First-principles data

bare Mo(110) surface relative to amorphous SiO2 with 4.1 OH nm⁻², initial uptake of MoO2Br2 after the inhibitor bis(dimethylamino)dimethylsilane (100 Pa; a full layer wherever it stays), precursor pressure of 10 Pa
functional: transition-state theory on rev-vdW-DF2//r2SCAN+rVV10 (no better than guessing on published processes)
remark: this method missed its lab check on sticking probabilities; first steps on ideal surfaces, not a film's selectivity; one patch of a glass that a learned potential made; the slab has a lower form; this approach missed its lab check on selectivity; uptake on Mo(110) is rough
log10 of the ratio of the uptake rate on Mo(110) to that on SiO2 at 250 °C: 7.2